Computed values

At the HSE06 level, the point defect W_C in C (No. 227) (charge 0, spin 1, about Td symmetry, nucleus: C with 4 C at 1.50 to 1.56 Å, 2.59 Å from the atom with the most spin, mean of 12 alike) shows a smallest-magnitude principal value of the ¹³C hyperfine tensor of 22.7 MHz, an intermediate-magnitude principal value of the ¹³C hyperfine tensor of 22.9 MHz, a principal ¹³C hyperfine coupling constant of largest magnitude of 27.8 MHz and a core contribution to A_iso(¹³C) of -0.84 MHz.